With r²SCAN, we obtain for orthorhombic Ba<sub>2</sub>SiO<sub>4</sub> a self-trapped hole (STH) level above E<sub>v</sub> of 1.96 eV, a hole self-trapping energy of 0.72 eV and a depth of the small hole polaron state localised on oxygen of 1.96 eV.
With HSEsol, we obtain for La11Au12SiBi16 (P1) a magnetic moment of 0.00 Bohr magnetons per atom.
Calculations on Br6 Gd1 Rb3 (C2/c, No. 15) with an estimate of Ce³⁺'s light (r2SCAN+U ΔSCF and a learned potential's force constants) yield a predicted Stokes shift ΔS of the Ce³⁺ activator of 0.14 eV and an est. emission FWHM per band (Ce³⁺ doublet, 300 K) of 142 meV.
Calculations on magnesium zinc telluride (MgZn<sub>3</sub>Te<sub>4</sub>) (P-43m, #215) with r2SCAN+rVV10 yield a formation energy of -0.64 eV per atom.
With r2SCAN+U, we obtain for a neutral oxygen-site vacancy in lithium nickel tin oxide (LiNiSnO<sub>4</sub>) (Imma, #74) a vacancy-induced Δμ<sub>tot</sub> of 2 μB.
Calculations on Mn<sub>5</sub>Sn<sub>3</sub> intermetallic (P6<sub>3</sub>/mcm, #193) with r²SCAN (remark: the magnetic order is undecided) yield a magnetic moment of 1.43 Bohr magnetons per atom. When Mn5Sn3 (hexagonal NiIn type, P63/mmc) is measured, the saturation moment per atom is 0.769 μB.
Calculations on Ge3TeSe2 (C2/m) with r2SCAN+rVV10 yield a magnetic moment of 0.00 Bohr magnetons per atom.
Calculations on a (111)-oriented C15 Laves phase BaPd<sub>2</sub> surface with r²SCAN yield a workfunction of 2.17 eV.